SnLa6Sb (space group P4/mmm, #123), neutral antimony vacancy defect, vs. pure elements, 32 atoms/cell by DFT-r2SCAN -> energy of formation 4.36 eV
K2NiF4-type dicalcium silicate, nickel dopant on a calcium site, 10% Ni doping by DFT-PBEsol -> calculated energy gap between occupied and unoccupied states 1.066 eV
FeCoScGe2 (space group I-4m2, #119), (1 0 0) surface, 7.7 Å thin film by DFT-PBEsol (remark: doubtful) -> average DOS within approximately ±0.2 eV of the Fermi level 0.849 states/eV per atom, spin polarization P close to the Fermi level 13.33 %, highest spin magnetic moment among all atomic sites 2.111 Bohr magnetons
Ti3InAl2 (space group P4/mmm), (110) surface, 6.1 Å film by DFT-r2SCAN -> WF 4.16 eV
InKTe2 (space group I-42d, #122) by DFT-HSE06 -> E_form -0.80 eV per atom
La2PoH4 (space group R-3m, #166), neutral lanthanum vacancy defect, supercell of 49 atoms by DFT-r2SCAN -> average outward displacement of the defect's nearest neighbors 0.329 angstrom, max. displacement of host atoms 0.641 angstrom
delta-Al3Pd2, silicon dopant on a palladium site, 1 of 18 replaced by DFT-HSE06 -> average DOS within approximately ±0.4 eV of the Fermi level 0.178 states/eV per atom
cation-ordered rock-salt lithium orthoniobate, gallium dopant on a niobium site, 1 of 4 replaced by DFT-PBEsol -> energy of substitution 8.02 eV
InCdSbSe (space group R3m, #160) by DFT-PBEsol -> bulk modulus 45 GPa
CdHg2S3 (space group Imm2), (010) surface, 12.4 Å film by HISS (remark: doubtful: it includes the strain energy of another functional's geometry) -> specific surface energy 0.25 J/m²
Au3Ag2In3 (space group C2/m), neutral Ag interstitial, 24-atom cell by OFR2 -> average DOS within approximately ±0.4 eV of the Fermi level 0.292 states/eV per atom
ordered Ag3Ga0.5Al0.5 (space group P4/mmm, #123) by DFT-r2SCAN -> a 4.063 angstrom, lattice parameter c 8.131 angstrom
AuCrTe2 (space group R-3m), (11-20) surface, 5.9 Å film by r2SCAN+rVV10 -> average DOS within approximately ±0.2 eV of the Fermi level 0.290 states/eV per atom, spin polarization P close to the Fermi level 91.62 %, highest spin magnetic moment among all atomic sites 3.580 Bohr magnetons
wolframite-type gallium tantalate, lutetium dopant on a tantalum site, 1 of 8 replaced by DFT-r2SCAN -> highest spin magnetic moment among all atomic sites 0.576 Bohr magnetons
YLa6Se8 (space group I4/mmm, #139) by DFT-r2SCAN -> a 8.580 angstrom, lattice parameter c 12.13 angstrom
Sn3ZnPt4Ca2 (space group C222, #21), cadmium dopant on a tin site (4-fold site), 1 of 9 replaced by DFT-PBEsol -> average DOS within approximately ±0.4 eV of the Fermi level 0.469 states/eV per atom